First-principles data

[DFT (PBE)] ScGaAl₂N₄ in Cm, #8, pressurized to 5 GPa: largest Al–ligand distance in the first coordination shell = 1.959 Å, volume change = -2.771 %
[DFT (LDA)] NiWO₄ in Cmmm, #65, nonmagnetic calculation (remark: doubtful): electronic density of states near the Fermi level (within about 0.4 eV) = 0.577 states/eV per atom
[PW91] zeta′-Au₅Sn: theoretical bandgap energy = 0.00 eV; vs experiment: band gap 0 eV (a metal, no gap)
[DFT (PBE)] HfZr₄CN₄ in R3m, #160: cell volume per atom = 12.2 Å³/atom
[PBE+U] K₂VSi₃O₉ in R3, #146: E_form = -2.93 eV atom⁻¹
[DFT (PBEsol)] high tridymite (SiO₂), -1.2% uniaxial deformation along [112̄0]: me* = 0.58 m0; vs experiment: SiO2 (amorphous): electron mass 0.5 m_e (film, tunnelling effective mass, thermally grown thin oxide, Fowler-Nordheim tunnelling)
[DFT (PBE)] NbMoCo4 in F-43m, -3.6% biaxial strain in the (001) plane: electronic density of states near the Fermi level (within about 0.2 eV) = 1.657 states/eV per atom
[MACE-MPA-0+D3(BJ) (machine-learned potential)] In₃GaP₄ in P4̄3m, #215, -3% uniaxial deformation along [110] (remark: without LO-TO splitting): ω_max(Γ) = 336 cm-1
[DFT (PBEsol)] Hf2Ti2NbN5 in Cm, +1% uniaxial strain along [001]: cell length a = 9.819 Å, unit-cell edge length b = 4.361 Å, lattice parameter c = 6.979 Å, theoretical density = 9.740 g/cm^3, average distance from each atom to its closest neighbor = 2.146 Å, shortest bond length from N to its first coordination sphere = 2.087 Å
[GW (G0W0 from PBEsol)] Na₄Br₃Cl in Pm3̄m, #221, pressurized to 1 GPa: theoretical bandgap energy = 7.06 eV
[DFT (PBEsol)] CuGaSSe in Cc, #9, pressurized to 8 GPa: me* = 0.11 m0
[GLLB-SC] SnPtS₃Se, two-dimensional structure, uniaxial ε = +3% along the shortest lattice translation: theoretical bandgap energy = 2.25 eV
[DFT (PBE)] YLuSi2O7 in C2, +2.25% uniaxial strain along [010], other dimensions held: strain-induced change in total energy = 4.052 meV per atom, uniaxial tensile stress (negative in compression) = 4.393 GPa
[DFT (PBEsol)] Mo₃TlTe₃ in P6₃/m, #176, -0.75% uniaxial deformation along [112̄0]: lattice parameter c = 4.563 Å, theoretical density = 8.373 g/cm^3, average distance from each atom to its closest neighbor = 2.827 Å, shortest bond length from Mo to its first coordination sphere = 2.638 Å, largest Mo–ligand distance in the first coordination shell = 2.847 Å, average lateral strain = 0.197 %; vs experiment: unstrained Mo3TlTe3 (P63/m): c = 4.591 Å
[PBE+D4] LiBSTe in Pmm2 (remark: doubtful: it includes the strain energy of another functional's geometry): E_form = -0.35 eV atom⁻¹
[DFT (PBEsol)] TiTa in Cmmm: total density of states (TDOS) at EF = 1.786 states/eV per atom, mean carrier speed at the Fermi energy = 3.562 10⁵ m/s
[DFT (PBE)] Au₂AlPbO₄ in P6̄m2, #187, +2% biaxial strain parallel to (0001): cell volume per atom = 14.6 Å³/atom
[PW91+U] SrCo2O3 in Cmmm, spins alternating (001) planes: electronic density of states near the Fermi level (within about 0.4 eV) = 0.659 states/eV per atom, largest atomic spin magnetic moment = 2.696 μ_B
[SevenNet-l3i5 (machine-learned potential)] Zr₃Ge₃N₈ in R3, #146, +2.4% biaxial strain in (0001), no Poisson relaxation (remark: doubtful: it relaxed to a cell whose proportions differ from the given one's by over 8%): strain-induced change in total energy = 11.19 meV per atom, mean in-plane normal stress in the tension-positive convention = 5.129 GPa
[DFT (PBE)] AuAg9In2 in Cmmm: E_form = -0.04 eV atom⁻¹
[DFT (PBE)] CaMgTi₂P₄ in P4/mmm, #123: cell volume per atom = 18.0 Å³/atom
[MACE-MPA-0 (machine-learned potential)] CsPd2O3 in R-3m: bulk modulus = 52 GPa
[TPSS] LaSnAlTiO₆ in F4̄3m, #216, -3.6% uniaxial deformation along [001]: theoretical bandgap energy = 1.62 eV
[WC] CsLiClBr in R3m, #160, pressurized to 1.5 GPa: theoretical bandgap energy = 4.13 eV
[DFT (r2SCAN)] Sr₂TiMoO₆ in I4/m, #87 (remark: doubtful): cell volume per atom = 12.3 Å³/atom
[DFT (PBEsol)] Fe14CoNi in Cmmm: electronic density of states near the Fermi level (within about 0.4 eV) = 0.932 states/eV per atom, spin polarisation of the electronic states near the Fermi level = 3.42 %, largest atomic spin magnetic moment = 2.399 μ_B
[DFT (PBEsol)] hcp Ni in P63/mmc, +3% biaxial strain in the (0001) plane: lowest optical-branch frequency at the BZ center (negative for an imaginary mode) = 156.6 cm-1
[MACE-MPA-0 (machine-learned potential)] Bi₂IrAlO₆ in P4/mmm, #123: lowest optical-branch frequency at the BZ center (negative for an imaginary mode) = -266.7 cm-1
[DFT (PBE)] PbSb2O6-type SrSb2O6 in P-31m: static dielectric constant = 9.5
[PET-OMat-S (machine-learned potential)] Ba₄MgZnAs₄ in I222, #23, -1.5% biaxial strain parallel to (001): cell volume per atom = 31.4 Å³/atom
[DFT (PBE)] cubic PbHfO₃ in Pm3̄m, #221: cell length a = 4.169 Å
[DFT (PBE)] Y2Se3, sheet: EA = 4.56 eV